Simulation summary

formula	space group	functional	calculated band gap [eV]
Y2O2Te	I4/mmm	HSE06	1.64